Calculated properties

We ran r2SCAN on LaScPt2Zn (I-4m2, #119) and found that its partial DOS of La 5d states at E_F per eV and La atom is 0.96, its partial DOS of La 4f states at E_F per eV and La atom is 0.12, its partial DOS of Sc 3d states at E_F per eV and Sc atom is 1.08, its partial DOS of Pt 5d states at E_F per eV and Pt atom is 0.17 and its partial DOS of Zn 3d states at E_F per eV and Zn atom is 0.008.
We ran r2SCAN on YRuAl4 (Pmma) and found that its plasma frequency is 3.79 eV, its root-mean-square Fermi velocity is 5.72 ×10⁵ m/s, its ρ_0λ product is 20.3 ×10⁻¹⁶ Ω m², its minimum plasma energy ħω_p is 3.20 eV, its maximum plasma frequency is 4.35 eV and its ρ × λ (best axis) is 15.5 ×10⁻¹⁶ Ω m².
We ran r2SCAN on BaMgZn2F8 (P-1, #2) and found that its effective mass of holes at an angle of 10° to [110] is 1.8 mₑ, its effective mass of holes at an angle of 12° to [1−1−1] is 4.9 mₑ and its effective mass of holes at an angle of 6° to [1−11] is 48 mₑ.
We ran r²SCAN+U+rVV10 on V(SO4)2 (C2/m) and found that its formation enthalpy is -1.60 eV per atom.
When MnV3O8 (C2, #5) is calculated with r²SCAN+U, the C11 is 18.1 GPa, the C12 is 4.1 GPa, the C13 is -2.6 GPa, the C22 is 15.3 GPa, the C23 is -2.2 GPa and the C33 is 8.0 GPa.
When Fe2RuSi (Pmmm, #47) is calculated with HSE06, the calculated bandgap energy is 0.00 eV.
We ran r2SCAN on Y3Au4Al7 (C2/m) and found that its electronic density of states N(E_F) with SO coupling is 0.28 per eV per atom.
We ran r²SCAN+rVV10 on Na2BaCeBr8 (P2/m) and found that its average volume per atom is 35.0 A^3/atom.
We ran r2SCAN on BaCF (C2/m, #12) and found that its ratio of bulk modulus to shear modulus is 3.59, its speed of longitudinal sound waves is 3.89 km s⁻¹, its transverse wave speed c_T is 1.75 km s⁻¹, its average sound velocity is 1.98 km s⁻¹, its Θ_D is 212 K and its minimum lattice thermal conductivity is 0.53 W/(m·K).
When TlBeInF4 (P21/m) is calculated with r²SCAN shifted to the HSE06 gap, the n(0) is 2.00, the high-frequency dielectric constant is 3.99, the real part of the complex refractive index at 589 nm is 2.20, the long-wavelength birefringence is 0.346, the birefringence (λ = 589 nm) is 0.668 and the absorption threshold for vertical transitions at α = 1 μm⁻¹ is 2.84 eV.
When Rb2MnSiS4 (Fddd, #70) is calculated with r²SCAN+rVV10, the formation enthalpy is -1.26 eV per atom.
We ran r2SCAN on Pd12Cu6Bi (R-3, #148) and found that its Pd 4d electron count per atom (filled states) is 9.4, its barycentre of the filled part of the Pd 4d band referenced to the Fermi energy is -2.57 eV, its Cu 3d electron count per atom (filled states) is 9.8, its barycentre of the filled part of the Cu 3d band referenced to the Fermi energy is -2.09 eV, its Bi 6s electron count per atom (filled states) is 1.6 and its barycentre of the filled part of the Bi 6s band referenced to the Fermi energy is -11.76 eV.
We ran r²SCAN+rVV10 on Ni5SiTe2 (I4/mmm, #139) and found that its rigidity modulus is 39.4 GPa, its E-modulus is 94.8 GPa, its Poisson's ratio ν is 0.20, its mass per unit volume is 7.70 g cm⁻³, its hydrostatic bulk modulus is 49.7 GPa and its A^U is 1.1.
We ran r2SCAN on CsMgRhF6 (Imma, #74) and found that its m*_DOS (electrons) is 5.7 mₑ, its effective density of states for electrons at T = 300 K is 3.4e+20 cm⁻³, its spacing of the two lowest CBs is 0.89 eV, its hole effective mass m_h* is 6.0 mₑ, its m*_DOS,h is 8.9 mₑ and its N_V (300 K) is 6.7e+20 cm⁻³.
When Ba2OSe (Pmn2_1, #31) is calculated with r²SCAN+rVV10, the C44 is 16.0 GPa, the C55 is 14.5 GPa and the C66 is 21.5 GPa.
We ran r2SCAN on Ag7S5 (C2/m) and found that its g(E_F) is 0.31 per eV per atom.
When La6BiP2S3 (C2/m) is calculated with r²SCAN+rVV10, the rigidity modulus is 42.8 GPa, the E-modulus is 108 GPa, the Poisson's ratio ν is 0.26, the mass per unit volume is 5.96 g cm⁻³, the hydrostatic bulk modulus is 75.2 GPa and the A^U is 1.3.
We ran r2SCAN on RhCuSn4 (I4/mcm, #140) and found that its worst-axis ρ_0λ is 38.3 ×10⁻¹⁶ Ω m².
When Rb2CeNi3S6 (Fmmm, #69) is calculated with r2SCAN, the formation enthalpy is -1.18 eV per atom.
When Ca4PS2Br (P2/m, #10) is calculated with r²SCAN shifted to the HSE06 gap, the n_b(589 nm) is 2.38, the refractive index n for 589 nm light polarised at 35° to the c axis is 2.48 and the real part of the refractive index at 589 nm with the electric field 17° off the a axis is 2.53.
When strontium zinc oxysulfide (P6_3mc, #186) is calculated with r2SCAN, the electron effective mass is 0.28 mₑ.
When Na2Cu2NpSe4 (C2/m) is calculated with r2SCAN, the b-axis hole effective mass is 0.36 mₑ, the effective mass of holes at an angle of 2° to [10−1] is 5.8 mₑ and the m_h at 24° to the (001) plane normal is 13 mₑ.
We ran r²SCAN+rVV10 shifted to the HSE06 gap on K2LiPSe4 (Fddd, #70) and found that its calculated E_onset − E_g is 0.38 eV, its absorption threshold for vertical transitions at α = 10 μm⁻¹ is 3.60 eV, its α at 589 nm (direct transitions only) is 0.00 per μm and its maximum theoretical PV efficiency for a 0.5-micrometer-thick absorber (direct absorption only) is 6.7 %.
We ran r²SCAN+rVV10 on Ca4HgBr8 (C2/m, #12) and found that its calculated min. direct gap (incl. SOC) is 3.95 eV.